SbB<sub>2</sub>NAs<sub>2</sub> (No. 44) (at p = 1 GPa) was studied in rev-vdW-DF2, where its volume equals 15 Å³/atom.

W<sub>4</sub>N<sub>3</sub> (No. 65) was studied in r2SCAN-L, where its volume equals 11 Å³/atom.

Within DFT-HSE06, LaBi (No. 123) is found to have a volume of 32 Å³/atom.

Within DFT-r2SCAN, Y<sub>4</sub>Li<sub>4</sub>Se<sub>3</sub>STe<sub>4</sub> (No. 6) is found to have a volume of 26 Å³/atom.